| Formula | Symmetry | Method | Z factor at the valence band edge | Spectral weight of the quasiparticle peak at the CBM |
|---|---|---|---|---|
| Cu2S (copper sulfide) | P4_32_12, No. 96 | GW (G0W0 from r2SCAN) | 0.72 | 0.75 |